With r²SCAN+rVV10, we obtain for Hf4S5Te3 (P3m1) a lowest optical phonon at the zone centre (negative if imaginary) of 12.14 cm⁻¹.
With HISS, we obtain for GaLiSe$_4$Zn$_2$ (No. 121) an elastic constant C13 of 45.06 GPa, an elastic constant C33 of 78.58 GPa, an elastic constant C44 of 37.24 GPa, a Poisson's ratio (Hill average) of 0.291, a longitudinal speed of sound in a polycrystal of 4.351 km/s and a transverse speed of sound in a polycrystal of 2.361 km/s.
Calculations on Ta2MoN3 (R32) (-1% uniaxial strain along [0001]) with AM05 yield a calculated band gap of 0.0 eV.
Calculations on HfLi$_4$S$_4$ (No. 121) with optB88-vdW yield an energy of formation of -1.6 eV/atom.
With MACE-MPA-0 (machine-learned potential), we obtain for MgSnTe$_2$ (No. 166) a lowest optical phonon at the zone centre (negative if imaginary) of 52.63 cm⁻¹.
With vdW-DF-cx, we obtain for HfZr3Sn2N2 (P3m1) a density of states within about 0.2 eV of the Fermi level of 0.420 states/eV per atom.
Calculations on CdCu$_2$S$_2$Se$_2$Sn (No. 5) (+0.75% biaxial strain in the (001) plane) with r²SCAN yield a lowest optical phonon at the zone centre (negative if imaginary) of 54.25 cm⁻¹.
With HSE, we obtain for Cu$_3$Sn (No. 194) (+3% biaxial strain in the (11-20) plane, other dimensions held) (remark: without LO-TO splitting) a top optical phonon of 176 cm-1.